Simulation summary

| Crystal | Symmetry | System | Method | Remark | Result |
|---|---|---|---|---|---|
| amorphous sp²-bonded BN | - | one Cl2 molecule, at one cell's lowest site, centred 2.63 Å from the nearest atom of the undisturbed glass, closest contact Cl to N 2.40 Å | rev-vdW-DF2 on r2SCAN+rVV10 geometries | not checked against measurements; the glass is a bond-switching model; for the intact gas, which may also react with the glass | solution energy (from the free gas, negative if bound) 0.47 eV |
| elementary step CHOH* + * → COH* + H* on W(110) | - | - | harmonic transition-state theory on rev-vdW-DF2 | this method missed its lab check on barriers | log10 of the forward rate constant in s⁻¹ (200 °C) 11.6; log10 of the forward rate constant in s⁻¹ (300 °C) 11.9; log10 of the forward rate constant in s⁻¹ (400 °C) 12.1; log10 of the backward rate constant in s⁻¹ (300 °C, per site at unit coverages) 3.3 |
| rutile TiO2 | P42/mnm | Er on Ti's site | r2SCAN | - | Bader charge of the Er atom (defect charge +1) 2.23 e; Bader charge of the Er atom (defect charge -1) 2.21 e |
| amorphous SiO2 with 4.1 OH per nm² | - | reaction O-H* + Hf(OtBu)4 → O-Hf(OtBu)3* + tBuOH (Hf(OtBu)4 = tetrakis(tert-butoxo)hafnium) at a full inhibitor layer of (dimethylamino)trimethylsilane (bound by SiMe3(NMe2) + H* → SiC3H9* + C2H7N; 2.8 per nm²), less one molecule per cell,, 1.45 nm² cell, gas at 10 Pa | transition-state theory on ωB97M-V//r2SCAN+rVV10 | not checked against measurements; one patch of a glass that a learned potential made; the slab has a lower form; with estimated vibrations | Arrhenius activation energy of the reaction from the adsorbed state (250 °C) 0.55 eV; log10 of the rate constant of the reaction from the adsorbed state in s⁻¹ (250 °C) 5.4; log10 of the reverse rate constant in s⁻¹ (250 °C) 5.3; Arrhenius activation energy of desorption of the gaseous product (250 °C) 0.71 eV; log10 of the rate constant of desorption of the gaseous product in s⁻¹ (250 °C) 8.5; log10 of the reaction probability per collision (250 °C) -5.5 |
| the aqueous cleavage of the Si-O bond of SiH3-OSiH3 (a cluster model of hydrogen silsesquioxane) by water | - | 3 further explicit waters, in pure water, associative path | ωB97M-V/SMD//B3LYP-D4 | this method missed its lab check; in ωB97M-V/SMD it lies below a neighboring minimum, so is no barrier from that side | Gibbs energy of the first transition state relative to the separated reactants (Si-O forms and 2 H transfers, 25 °C) 88.0 kJ/mol; Gibbs energy of the second transition state relative to the separated reactants (Si-O breaks and 2 H transfers, 25 °C) 87.2 kJ/mol |
| gas-phase reaction ZrCpCl3 → ZrCl3 + Cp | - | - | PBE0-D3(BJ) | not checked against measurements | bond dissociation enthalpy at 298 K 408.2 kJ/mol; reaction entropy at 298 K and 1 bar 214 J/(mol K) |
| 4H-SiC | - | Cu$_{Si}$, 4H polytype, charge +1, spin 1, on the hexagonal site of Si, about C1 symmetry, nucleus: Cu with 4 C at 2.00 to 2.02 Å, part of the defect, 2.01 Å from the atom with the most spin | DD-PBE0 on HSE06 geometries | not checked against measurements | quadrupole coupling eQVzz/h of ⁶³Cu -39.0 MHz |
| [RuOF$_4$(H$_2$O)] (solvent: water) | - | octahedral, triplet | B3LYP-D4/C-PCM with no outer waters | - | highest harmonic wavenumber 3786 cm-1 |